NiTaF6 (C2/m) by r²SCAN+rVV10 => net magnetic moment μ 0.12 μB per atom
Zr3CrAl2C2 (P3m1) by AM05 => net magnetic moment μ 0.12 μB per atom
Eu2Co3RuSi4 (C222), +3% uniaxial strain along [010], other dimensions held by DFT-PBEsol => net magnetic moment μ 1.36 μB per atom
rhombohedral MnCrF$_6$ (R$\bar{3}$), in the CrNiF$_6$ lattice by DFT-PBEsol => net magnetic moment μ 0.12 μB per atom